Simulation summary

## excess chlorine atom in a-Ru₃₇Ta₃₇N₂₆, in one cell, at the most stable site, with nearby atoms Ru 2.43, Ta 2.49, Ta 2.52, Ta 2.86, Ta 3.05, Ta 3.11 Å away
DFT (r2SCAN) results
remark: a most stable site has a host atom moved to another place, and a lower one may have been missed; a learned potential made the glass
wavenumber of the lowest of three localised chlorine modes in a rigid host: 196 cm^-1
rigid-host ν_vib(Cl) for the middle of the three modes: 234 cm^-1
highest of the three local vibrational mode (LVM) frequencies of Cl in the frozen host: 323 cm^-1

## an extra Cl atom in amorphous W2C, in one cell, at the highest saddle of the easiest endless path, with nearby atoms W 2.28, W 2.35, W 2.35, W 2.40, C 2.41, C 2.48, W 2.88 Å away
DFT (r2SCAN) results
remark: a learned potential made the glass; no mode is imaginary here, as the unstable one also moves the host
wavenumber of the lowest of three localised chlorine modes in a rigid host: 326 cm^-1
rigid-host ν_vib(Cl) for the middle of the three modes: 382 cm^-1
highest of the three local vibrational mode (LVM) frequencies of Cl in the frozen host: 402 cm^-1